DFT results

RbAlSe2 (I-42d) | DD-r2SCANH with spin-orbit coupling | DD-r²SCANH E_g(min. direct) − E_g(fundamental): 0.00 eV
γ-InSe (R3m) | HSE | calculated band gap: 1.0 eV [measured: band gap 1.32 eV (rhombohedral, indirect)]
Heusler AlTaRu2 (Fm-3m, #225) | GGA-PBE | calculated band gap: 0.0 eV
PdHgF4 (P4/mbm, #127) | HSE | calculated direct gap E_g^dir: 2.05 eV
Co2Pt4Ga (C2/m), double counting: fixed, kelvin: 600 | PBEsol+DMFT at 600 K with a fixed double counting, paramagnetic | DMFT bandgap E_g in the PM phase: 0.0 eV | correlation-induced mass enhancement calculated with DMFT: 2.9 | γ_DMFT per f.u.: 94.7 mJ/(mol K²) | largest screened local moment along one axis from paramagnetic DMFT: 1.4 Bohr magnetons | largest unscreened (instantaneous) local moment along one axis within DMFT: 1.81 Bohr magnetons
PaGeO4 (I41/amd) | r²SCAN | ΔE_f: -2.8 eV per atom
Pt3Ba2O8 (R-3m, #166) | GGA-PBE | volumetric mass density: 7.91 g cm⁻³ | E_coh per atom: 4.76 eV per atom
H2SiO2 (R-3m) | G0W0 with the Bethe-Salpeter equation (from r2SCAN) | calculated E_g^opt (G0W0+BSE): 8.92 eV | lowest direct exciton energy (G0W0+BSE): 8.96 eV | calculated exciton binding energy E_b accounted for in the optical band gap: 2.09 eV
AgNaC2 (P4/mmm, #123) | r2SCAN+rVV10 | mean atomic volume: 18 Å³ per atom
Cs2NiPO5H (P21/m, #11) | r²SCAN | magnetization M: 0.0 μB per atom
Sn2Ga2Ba3 (Immm, #71) | r²SCAN | volumetric mass density: 5.33 g cm⁻³ | energy above the lowest-energy combination of other phases: -9 meV/atom | E_coh per atom: 3.36 eV per atom | D(E_F): 0.32 per eV per atom
Bi2GdO4Br (P4/mmm, #123) | r²SCAN | bulk modulus K: 73 GPa
ZnBeLaH7 (Cm, #8) | r2SCANh | calculated band gap: 3.2 eV
SbSF (Pmc21, #26) | r2SCAN+D4 | magnetization M: 0.0 μB per atom
NiZr2P2 (P63/mmc, #194) | r²SCAN | dissimilarity of the filled nickel d states to those of copper: 0.35 eV
FeScH3 (Pm-3m, #221) | r²SCAN | magnetization M: 0.0 μB per atom